NaAlSnTeSe3 (P1)
functional: r²SCAN
⟨ε∞⟩: 5.451
isotropically averaged refractive index n(λ → ∞): 2.335

intermetallic Zr2AuGa (Pmm2)
functional: PBEsol
V/N: 18.7 Å3/atom

cesium rubidium lead chloride (CsRbPb2Cl6) (Pmn21)
functional: r²SCAN
compression modulus: 18 GPa

bismuth bromide (BiBr3) (C2/m)
functional: rVV10
calculated Eg: 2.44 eV